A Ga atom (neighbours O at 1.81, 1.86, 1.86 and 1.88 Å; nearest metal Ga at 3.00 Å; 4.4 Å from the defect) at an O vacancy (charge +1; the missing O was bonded to 2 Ga and 1 Zn; nearest metals Ga at 1.7 Å, Ga at 2.5 Å, Zn at 2.6 Å, Ga at 2.9 Å and Ga at 3.5 Å) in amorphous mixed oxide of indium, gallium and zinc in the atomic proportions 1:4:1 was studied in LAK on r²SCAN geometries (remark: a learned potential made the glass; it may ionize in a larger cell; this form is never the stable one in HSE06), where its l = 0 component of the spin population in the atom's PAW augmentation sphere equals 0.010 electrons, its p spin population ρ_p inside the atom's PAW sphere equals 0.007 electrons and its on-site d spin population (PAW sphere) equals 0.001 electrons. an O vacancy with added N near the interface of amorphous Al2O3 on amorphous InGaZn4O7 (0.7 Å into the amorphous Al2O3 from interface 1) was studied in HISS (remark: one site in one model; the same calculation in HSE06 missed its lab check), where its (0/-1) charge transition level above the VBM of amorphous InGaZn4O7 equals 2.91 eV. A C atom (bonded to 3 H and C; one of 4 alike) of intact adsorbed SiH2(NEt2)2 on adsorbate-free Mo(110) (coverage 0.65 per nm²) was studied in r²SCAN ΔSCF on r²SCAN+rVV10 geometries (remark: its lab check passed, but had no case like this; at best metastable, as a reacted form is lower), where its BE(C 1s) relative to the Fermi edge with single-line experimental calibration equals 284.76 eV. Within HSE06, Ta on Ga's site in zinc-blende GaP (F-43m) (charge 0, spin 1, about Td symmetry, nucleus: P with 3 Ga at 2.37 Å and 1 Ta at 2.42 Å, 2.42 Å from the atom with the most spin, mean of 4 alike) is found to have an atomic spin population (Voronoi partitioning) of 0.043 electrons, a local s-channel spin population (PAW-sphere projection) of -0.006 electrons, a p contribution to the site's PAW-sphere spin magnetisation of -0.031 electrons and an integrated d spin density inside the atomic PAW sphere of 0.019 electrons. The reaction Te-O + HF → Te-F + H-O of one molecule with one Te-O bond in amorphous phase of TeO2 (at one 1.89 Å bond picked for a low transition state, with the attacked Te bonded to 4 O, and the leaving O to 2 Te at an angle of 107° to the bond) was studied in transition-state theory on r²SCAN+rVV10 (remark: not checked against measurements; a learned potential made the glass; may be several orders of magnitude too high; the highest of 3 saddles; rough, as the saddle's unstable mode wasn't resolved; no tunnelling or back reaction), where its log10 of the rate constant in s⁻¹ from the pre-reaction complex at 25 °C equals 3.5 and its log10 of the rate in s⁻¹, normalized per bond, at the equilibrium gas loading for 1 bar and 25 °C equals 3.5. Within HISS, arsenic replacing oxygen in monoclinic zirconium oxide (P2_1/c, monoclinic) (on the O site with 4 Zr neighbours at a mean 2.21 Å, net spin 0 μB at charge +5 and 1 μB at charge +4, in a metastable form at charge +5) (remark: it has rearranged away from the named sites; one charge is never the lowest (negative U); an unsure charge correction; such values missed their lab check) is found to have a Franck–Condon energy E_FC in final charge state +5, from the ground-state geometry of initial charge state +4 of 1.87 eV and a Franck–Condon energy E_FC in final charge state +4, from the ground-state geometry of initial charge state +5 of 2.98 eV. Within r²SCAN+rVV10//rev-vdW-DF2, IrO(EtCp) adsorbed on Ir(100) (remark: the same calculation in rev-vdW-DF2 missed its lab check; an adsorbate's ring lies on the surface, and has nearly left its metal) is found to have a formation energy relative to Ir(s), CH4(g), H2O(g) and H2(g) of 6.12 eV. An ordered monolayer of the sulfonic acid C12H26O3S (R-SO3H → RSO3* + ½ H2, R = dodecyl) on bare Au(111) substrate (4.58 molecules per nm², 1 per cell) was studied in rev-vdW-DF2 (remark: this kind of calculation missed its lab check; such tilts were far too large; without the herringbone reconstruction), where its chain tilt with respect to the substrate normal equals 38 degrees. Within rev-vdW-DF2, atomic H on the Pt(111) surface (the most weakly bound atom of an adsorbed layer of 10.6 H atoms/nm² (5 per cell), with the others left on the surface, most stable site) is found to have a z(H) − z(top atoms of clean surface) of 1.64 Å, a r(H–nearest Pt) of 1.57 Å, a d(H–H) to the nearest other atom of the adlayer of 3.30 Å and a Bader effective charge of H of 0.04 e. Within PBE0-D3(BJ)/SMD//B3LYP-D4, the aqueous oxidation of the Si-Si bond of Si(OH)-Si at a corner of a ten-atom cage cut from silicon and capped with H, as on a (111) face (a cluster model of silicon) by H2O2 with NH3 (3 further explicit waters, etchant at 1 mol/L, its parts already together, multistep oxidation) (remark: this method missed its lab check; rough, as its top isn't a saddle) is found to have an overall free-energy barrier ΔG‡ (25 °C, largest climb from the reactants or any earlier minimum) of 68.1 kJ mol⁻¹ and a log₁₀(k_TST/s⁻¹) per bond (25 °C, [preassociated etchant] = 1 M) of 0.9. An O atom (bonded to 2 Ga and 2 Zn; 3.67 Å from the defect) at interstitial H (charge -1; as a hydroxyl; nearest metals Ga at 2.4 Å, Ga at 2.6 Å, Zn at 2.6 Å, Ga at 2.7 Å and Zn at 2.9 Å) in gallium zinc oxide (amorphous, 5 Ga per 1 Zn) was studied in LAK on r²SCAN geometries (remark: such values missed their lab check; a learned potential made the glass; metals trap two of the electrons; includes a lasting rearrangement of the glass), where its C_Q(¹⁷O) equals -3.01 MHz. Randomly placed Cl atoms on Al sites in Al3Sc (Pm-3m) (2.9 per 100 lattice sites, or 4% of the Al sites) was studied in LDA on PBEsol geometries, where its g(E_F), electronic density of states per atom at the Fermi level equals 0.36 states/(eV atom).